DFT results

Within PBEsol, the band of the bend of OH bonded to Ga and In (the 3rd highest in wavenumber of 3 such; 2 modes per cell) at the reacting site before the step O-H* + AlMe3 → O-AlMe2* + CH4 on amorphous InGaZnO4 slab bearing 6.9 OH per square nanometer of surface (1.2 nm² cell) (remark: not checked against measurements; one small patch, and a learned potential made the glass; rough, from few k-points) is found to have an I_IR per cell (in-plane, x + y) of 250 km/mol.
Within rev-vdW-DF2, the band of the symmetric N-C stretch of CH3 bonded to N (one mode per cell) at the reacting site before the step O-H* + O-SiMe2(NMe2)* → (O)2SiMe2* + HNMe2 (earlier: SiMe2(NMe2)2 binds at O-H and loses NMe2 as HNMe2) on amorphous SiO2 slab bearing 4.1 OH per square nanometer of surface (1.5 nm² cell) (remark: not checked against measurements; one small patch, and a learned potential made the glass) is found to have a per-cell infrared absorption intensity for light polarized normal to the surface of 0.0 km/mol.
The band of the O-H stretch of OH bonded to two Hf (the lower in wavenumber of 2 such; one mode per cell) at the reacting site after the step O-HfCl3* + H2O → O-HfCl2(OH)* + HCl (earlier: HfCl4 binds at O-H and loses Cl as HCl) on amorphous HfO2 with 6.7 OH per nm² (1.2 nm² cell) was studied in PBEsol (remark: not checked against measurements; one small patch, and a learned potential made the glass; the product may have lower forms), where its per-cell infrared absorption intensity for light polarized normal to the surface equals 12 km/mol.
Within PBEsol, the band of the umbrella of CH3 bonded to three Ru (one mode per cell) at the reacting site after the step AlMe3 → AlMe2* + Me* on O/Ru(0001) at θ = 1/4 ML, hcp hollow sites, (2×2) (1.0 nm² cell) (remark: not checked against measurements; the product may have lower forms) is found to have a per-cell infrared absorption intensity for light polarized normal to the surface of 9.9 km/mol.
The band of the antisymmetric Mo-F stretch of F bonded to Mo (mixed with the motion of the slab's own bonds; 2 modes per cell) at the reacting site after the step N-H* + MoF6 → N-MoF5* + HF on β-Si3N4(0001) with surface densities of 6.0 nm⁻² for NH2 and 6.0 nm⁻² for NH (1.5 nm² cell) was studied in PBEsol (remark: not checked against measurements; other bonds also changed, which the equation doesn't show; the product may have lower forms; less sure, as it couples to atoms that were held; rough, from few k-points), where its I_IR per cell (in-plane, x + y) equals 300 km/mol.
Within PBEsol, the band of the rock of AsH2 bonded to Si (one mode per cell) at the reacting site after the step AsH3(g) → AsH2* + H* (at the two atoms of one dimer (bare Si and bare Sn)) on clean Si(001)-2×1 (2.4 nm² cell) (remark: not checked against measurements; the product may have lower forms; rough, from few k-points) is found to have an I_IR per cell (in-plane, x + y) of 38 km/mol.
Within rev-vdW-DF2, the band of the up-and-down vibration of H bonded to three Mo (mixed with the in-plane vibration of H bonded to three Mo; one mode per cell) at the reacting site after the step H2O → OH* + H* (H2O dissociates at a bond to H) on clean Mo(110) (1.1 nm² cell) (remark: not checked against measurements; the product may have lower forms) is found to have a per-cell infrared absorption intensity for light polarized normal to the surface of 1.1 km/mol.